Calculated properties

PBE+D3(BJ) gives a nanosheet of ordered W0.5Mo0.5Se2 [C2/m, no. 12] (2 layers) a cleavage energy Ecl of 0.6 J/m^2.

DFT (LDA) predicts that a nanosheet of ordered InSe0.5S0.5 [P-3m1, no. 164] (1 layer) has a cleavage energy Ecl of 0.2 J/m^2.

PBE+D3(BJ) gives a nanosheet of Hf2ZrS6 [C2/m, no. 12] (2 layers) a cleavage energy Ecl of 0.4 J/m^2.

PBE+D3(BJ) predicts that a nanosheet of ordered GaTe0.5Se0.5 [P-3m1, no. 164] (1 layer) has a cleavage energy Ecl of 0.3 J/m^2.

MACE-MPA-0+D3(BJ) (machine-learned potential) predicts that a nanosheet of MoSe2 [P21/m, no. 11] (1 layer) has a cleavage energy Ecl of 0.5 J/m^2.

CHGNet 0.3.0+D3(BJ) (machine-learned potential) predicts that a nanosheet of WMo2S6 [Cm, no. 8] (1 layer) has a cleavage energy Ecl of 0.5 J/m^2.

MACE-MPA-0+D3(BJ) (machine-learned potential) gives a nanosheet of HfSSe [P3m1, no. 156] (1 layer) a cleavage energy Ecl of 0.4 J/m^2.

rev-vdW-DF2 gives a sheet of 2H-WS2 [P63/mmc] (5 layers) a cleavage energy Ecl of 0.4 J/m^2.

PBE+D3(BJ) predicts that a nanosheet of PbSnO2 [P4/nmm, no. 129] (4 layers) has a cleavage energy Ecl of 0.6 J/m^2.

PET-OMat-S+D3(BJ) (machine-learned potential) gives a nanosheet of HfSnS2Se2 [Pm, no. 6] (1 layer) a cleavage energy Ecl of 0.3 J/m^2.

DFT (LDA) predicts that a nanosheet of GeBiSbTe4 [R3m, no. 160] (1 layer) (remark: doubtful: it includes the strain energy of another functional's geometry) has a cleavage energy Ecl of 0.3 J/m^2.

PBE+D4 gives a nanosheet of rhombohedral Sb2Se3 (1 layer) a cleavage energy Ecl of 0.4 J/m^2.

PET-OMat-S+D3(BJ) (machine-learned potential) gives a sheet of Mo2TeS3 [Cm] (2 layers) a cleavage energy Ecl of 0.6 J/m^2.

PBE+D3(BJ) predicts that a nanosheet of TiSSe [P3m1, no. 156] (1 layer) has a cleavage energy Ecl of 0.5 J/m^2.

rev-vdW-DF2 gives a nanosheet of AuTlI4 [P21/c, no. 14] (2 layers) a cleavage energy Ecl of 0.2 J/m^2.

PBE+D3(BJ) predicts that a nanosheet of tetradymite-type Bi2Se2Te (2 layers) has a cleavage energy Ecl of 0.4 J/m^2.